{"formula": "CaAgSeBr", "sg": "#166", "xc": "r²SCAN+rVV10", "orientationally averaged effective hole mass (harmonic average) [mₑ]": 0.778}
{"formula": "InGa₃P₂Sb₂", "sg": "#6", "case": "-1.5% uniaxial strain along [100]", "xc": "DFT (r2SCAN)", "density of states within about 0.2 eV of the Fermi energy [states/eV per atom]": 0.027, "E_strain [meV/atom]": 2.253, "uniaxial stress (tension positive) [GPa]": -1.892}
{"formula": "LiSi₂P₃", "sg": "#44", "xc": "optB86b-vdW", "calculated band gap [eV]": 0.2}
{"formula": "Na₃LuCl₆", "sg": "#146", "xc": "r²SCAN+SOC", "formation energy [eV atom⁻¹]": -2.3}
{"formula": "LaPtN", "sg": "P42/mmc", "xc": "rSCAN", "remark": "doubtful: it includes the strain energy of another functional's geometry", "formation energy [eV atom⁻¹]": -1.1}
{"formula": "Al₂GaB₂P₅", "sg": "#8", "xc": "AM05", "formation energy [eV atom⁻¹]": -0.3}
{"formula": "IrAsTe", "sg": "#29", "xc": "PET-MAD-S 1.6 (machine-learned potential)", "remark": "without LO-TO splitting", "highest-frequency Γ mode without LO–TO splitting [cm-1]": 246}
{"formula": "MgYAuGa", "sg": "#216", "xc": "DFT (LDA)", "formation energy [eV atom⁻¹]": -0.7}